Simulation summary

Crystal	Symmetry	Case	Method	Remark	Interaction energy of the pair (negative for attraction) [eV]
InSn3Ge11C3	P1, No. 1	widely separated impurity pair	DFT (PBEsol)	doubtful: the cells may differ in a second way, such as a distortion that only some of them made, so their differences needn't come from the stated change	-1.016